Calculated properties

When C interstitial migration in NbN [P-6m2] (ground state C on a N site with that N atom ejected, highest saddle for diffusion in the (001) plane, C coordinated by 2 N) is calculated with r2SCAN meta-GGA, the vibrational energy ħω of C in the fixed host (lower of two modes across the path) is 62 meV and the vibrational energy ħω of C in the fixed host (higher of two modes across the path) is 99 meV.